{"formula": "ScCl3 on Al/Sc-terminated Al3Sc(111) with 5.2 preadsorbed C2H5 per nm²", "case": "A = 1.16 nm²", "xc": "rev-vdW-DF2", "longest Sc-Cl bond length in the adsorbate [angstrom]": 2.33}